{"compound": "Li5CrO4", "space_group": "P2/m", "method": "r2SCAN+U", "mean electron effective mass [m_e]": 7.40}
{"compound": "Na2CrBr4", "space_group": "C2/m", "method": "r2SCAN+U+rVV10", "mean electron effective mass [m_e]": 3.40}
{"compound": "CsY(SO4)2", "space_group": "P-3", "method": "r2SCAN meta-GGA", "mean electron effective mass [m_e]": 1.90}
{"compound": "LiB(OH)4", "space_group": "Pbca", "method": "r2SCAN meta-GGA", "mean electron effective mass [m_e]": 0.58}
{"compound": "C6H11Cl2N3O10", "space_group": "P-1", "method": "r2SCAN+rVV10", "mean electron effective mass [m_e]": 18.00}
{"compound": "Rb3NdTm2Se6", "space_group": "C2/m", "method": "r2SCAN+rVV10", "mean electron effective mass [m_e]": 0.52}
{"compound": "AcAlRuO6", "space_group": "P-31c", "method": "r2SCAN meta-GGA", "mean electron effective mass [m_e]": 4.90}
{"compound": "RuW2Te4", "space_group": "P1", "method": "r2SCAN+rVV10", "mean electron effective mass [m_e]": 1.40}